B5PAs3Sb (space group R3m), +3% biaxial strain in the (10-10) plane, other dimensions held
functional: GFN1-xTB (tight binding)
elastic strain energy: 27.05 meV/atom
mean in-plane normal stress in the tension-positive convention: 9.942 GPa

CrV₂WN₄ (space group P-6m2), ε_[0001] = +1.5%, uniaxial
functional: PET-OMat-S (machine-learned potential)
elastic strain energy: 4.845 meV/atom
uniaxial stress (+ tensile, − compressive): 11.26 GPa

LiAgAlInS₄ (space group I-4), +2.25% shear, axes [001] and [100]
functional: r2SCAN meta-GGA
elastic strain energy: 0.984 meV/atom
shear stress: 0.637 GPa

TiAlO₃ (space group R-3), +1.5% equibiaxial strain in (0001)
functional: MACE-MPA-0 (machine-learned potential)
elastic strain energy: 5.118 meV/atom
mean in-plane normal stress in the tension-positive convention: 5.489 GPa

K2ScInO4 (space group P-6m2), +1% biaxial strain in the (0001) plane
functional: r2SCAN meta-GGA
elastic strain energy: 2.018 meV/atom
mean in-plane normal stress in the tension-positive convention: 2.568 GPa

Ag4SnSiS2Te4 (space group Cm), +3.6% uniaxial strain along [010]
functional: r2SCAN meta-GGA
elastic strain energy: 3.086 meV/atom
uniaxial stress (+ tensile, − compressive): 0.949 GPa

MgPbSnTe3 (space group P3m1), -3% uniaxial strain along [0001]
functional: PET-OMat-S (machine-learned potential)
elastic strain energy: 3.700 meV/atom
uniaxial stress (+ tensile, − compressive): -1.170 GPa

Li₂CaAg₂As₂ (space group R-3m), under uniaxial strain of +1.5% in the [0001] direction, other dimensions fixed
functional: PET-MAD-S 1.6 (machine-learned potential)
elastic strain energy: 1.022 meV/atom
uniaxial stress (+ tensile, − compressive): 1.169 GPa